Calculated properties

Within DFT (r2SCAN), Na2ThF6 [No. 150] is found to have an elastic shear modulus of 29.1 GPa, a modulus of elasticity in tension of 74.7 GPa, a Poisson's ratio ν of 0.28, a ρ of 5.54 g/cm³, a bulk modulus −V(∂P/∂V) of 56.0 GPa and a universal anisotropy index (5G_V/GR + KV/KR − 6) of 0.63.

β-TaON [P21/c] was studied in DFT (r2SCAN), where its average Bader volume of Ta equals 9.2 Å3, its average Bader volume of O equals 11.5 Å3 and its average Bader volume of N equals 11.3 Å3.